First-principles data

hafnium oxide [Pca2₁], (Zr_Hf + Ta_Hf) complex by HSE (remark: some electrons of Ta_Hf–Zr_Hf(-5) may be the host's own; Ta_Hf–Zr_Hf(-5) may not be converged; some electrons of Ta_Hf(-4) may be the host's own) => binding energy of the complex for Ta_Hf⁻⁴ + Zr_Hf⁻¹ -> (Ta_Hf–Zr_Hf)⁻⁵ (positive = bound) 0.22 eV